Calculated properties

formula; system; method; A_iso(¹³C) [MHz]; dipolar ¹³C hyperfine coupling constant T (A∥ = a_iso + 2T) [MHz]; spin density integrated over the atom's Voronoi cell [electrons]
4H-SiC; F_i-C_i complex, 4H polytype, charge -2, spin 1/2, about Cs symmetry, nucleus: C with 4 Si at 1.86 to 1.95 Å, 2.74 Å from the atom with the most spin, mean of 2 alike; DD-PBE0 on HSE06 geometries; 11.6; 1.49; 0.015